ordered Zr0.5Ti0.5S3, two-dimensional (2D) nanosheet, ε_biax = +3% in plane
functional: PBEsol
remark: doubtful
electron affinity: 5.18 eV

Cd7Sn (P4/mmm)
functional: LDA
density of states N(E) averaged over approximately E_F ± 0.2 eV: 0.334 states/eV per atom

CsTlTiH6 (P3m1)
functional: PBEsol
Debye temperature Θ_D from the average sound velocity: 202.3 K

cubic indium(III) arsenide (F-43m, no. 216)
functional: PET-MAD-S 1.6 (machine-learned potential)
H_V (empirical estimate): 3.542 GPa
speed of sound (longitudinal, polycrystalline): 3.948 km s⁻¹
transverse sound velocity v_t of the polycrystalline aggregate: 2.057 km s⁻¹
Debye temperature Θ_D from the average sound velocity: 224.6 K
expt.: microindentation hardness = 380 kgf/mm², longitudinal speed of sound = 4.28 km/s, transverse speed of sound = 2.35 km/s, Debye temperature = 251 K (cubic)